| compound | space group | system | measured | functional | remark | result |
|---|---|---|---|---|---|---|
| TiCoSi | P31m, No. 157 | neutral Si monovacancy (next to 3 Co and 6 Ti), periodic cell with 27 atoms | - | r2SCAN meta-GGA | - | average displacement of first-nearest-neighbor atoms away from the defect site -0.115 angstrom; greatest distance moved by any host atom 0.226 angstrom |
| ZrTiSe₂Te₂ | Pm, No. 6 | As dopant on a Se site (next to 2 Ti and 1 Zr), site fraction 1/8 | - | optB88-vdW | - | mean density of states in a window of roughly ±0.4 eV centred on EF 0.331 states/eV per atom |
| ordered TlSe₀.₅S₀.₅ | Ima2, No. 46 | - | - | DFT (PBEsol) | - | V/N 26 Å³ per atom |
| ordered Si₁.₅Sn₀.₅C | P1, No. 1 | - | - | PET-OMat-S (machine-learned potential) | - | bulk modulus K 121 GPa |
| HfWO₄ | P2₁/c, No. 14 | - | - | DFT (PBE) | - | mean density of states in a window of roughly ±0.4 eV centred on EF 0.537 states/eV per atom |
| theta-Al₂Cu | I4/mcm, No. 140 | - | formation enthalpy -9.75 kcal/mol (298 K) | DFT-LDA | doubtful: it includes the strain energy of another functional's geometry | ΔEf -0.2 eV atom⁻¹ |
| GeNiSi | F4̄3m, No. 216 | - | - | DFT (PBEsol) | - | V/N 14 Å³ per atom |
| Al₄GeO₈ | C2/m, No. 12 | (001)-oriented surface, 7.6-Å-thick slab | - | MACE-MPA-0+D3(BJ) (machine-learned potential) | - | surface formation energy 1.5 J/m^2 |
| SnPbFeTaO₆ | F4̄3m, No. 216 | - | - | DFT (PBEsol) | not the ground state; doubtful: the cell and its end members may not have kept one structure | excess enthalpy over a mechanical mixture of Fm3̄m Pb₂FeTaO₆ and Fm3̄m Sn₂FeTaO₆ 0.131 meV/atom |
| Sn2S3Se | Cm | sheet, 1 layer | - | PBEsol+D3(BJ) | doubtful | ionization potential (IP) 6.2 eV |
| ordered InSe₀.₅S₀.₅ | P3m1, No. 156 | 2D slab, 2-layer | - | HSE06@PBE | - | calculated band gap 1.9 eV |
| γ-TiCu | P4/nmm, No. 129 | (001)-oriented surface, 17.5-Å-thick slab | - | DFT (PBE) | doubtful: it includes the strain energy of another functional's geometry | surface formation energy 2.5 J/m^2 |